| Formula | Space group | Case | Functional | Calculated E$_{gap}$ [eV] |
|---|---|---|---|---|
| InI (indium monoiodide) | Cmcm | pressure: 1.5 GPa | PBEsol | 0.84 |
| α-zirconium nitride bromide | - | in the unit cell of ZrNI | PBE0@PBE | 3.72 |